Computed values

At the DFT-LDA level, the WC (10-10) surface (P63/mmc) (12.6 Å thin film) shows a vacuum work function of 4.97 eV. In the lab, WC (P-6m2) shows a work function of 4.3 eV.

According to DFT (PBE), the tetragonal Fe2As (100) surface (9.2 Å thin film) has a vacuum work function of 4.56 eV.

At the DFT (PBEsol) level, the (001) surface of FePtSi2 (P21) (14.0 Å film) (remark: doubtful) shows a vacuum work function of 4.96 eV.

At the r²SCAN+rVV10 level, the (010) surface of FeB4 (Pnnm) (5.3 Å film) (remark: doubtful) shows a vacuum work function of 5.76 eV.

At the DFT (PBEsol) level, the (10-10) surface of CoAgSb2 (P-3m1) (7.0 Å film) shows a vacuum work function of 4.60 eV.

At the DFT (PBE) level, the FeSi-type CoSi (001) surface (8.9 Å thin film) shows a vacuum work function of 4.52 eV. As measured, CoSi (P213) has a work function of 4.87 eV (polycrystal).

At the DFT (PBEsol) level, a thin film exposing the (10-10) face of CaMg2 (thickness ~11 Å, Ba replacing the outermost Ca atoms) shows a vacuum work function of 2.52 eV.

At the BLYP level, P substituting for Se in a sheet of HfSeTe (1 in 12) (remark: doubtful) shows a vacuum work function of 4.72 eV.